First-principles data

PBEsol predicts that Zr2CS MAX phase (at 2.5 GPa) has an electronic DOS in a window of about ±0.2 eV centered on the Fermi energy of 0.191 states/eV per atom.

PBE+D3(BJ) predicts that SnZrSe4 in P-3m1, trigonal (on the lattice of ZrSnS4) has an electronic DOS in a window of about ±0.2 eV centered on the Fermi energy of 0.160 states/eV per atom.